Within r2SCAN, Li8Sb2S7 (space group P2) is found to have a V/N of 21 Å³/atom. K2InH2(BH4) (space group P21/m) was studied in r2SCANh, where its V/N equals 17 Å³/atom. Within r2SCAN+rVV10, SrPbBr4 (space group I41/amd) is found to have a V/N of 33 Å³/atom. Within PBEsol, ThPt5Sn (space group R-3m) is found to have a V/N of 18 Å³/atom.